Task: estimate the r2SCAN meta-GGA result for a Ga-site vacancy close to the interface of SiO2 on the polar Al0.25Ga0.75N faces (distance into Al0.25Ga0.75N from interface 1 of 5.8 Å, interface 1 being the metal-polar (0001) face of Al0.25Ga0.75N against SiO2, neighbours 4 N) (remark: one site in one model; one charge is only metastable; the defect moves or rebonds away from this site; not converged with the cell's size; an unsure charge correction; the same calculation in HSE06 missed its lab check).
Answer: E_t − E_v (+4/+3), Al0.25Ga0.75N -0.23 eV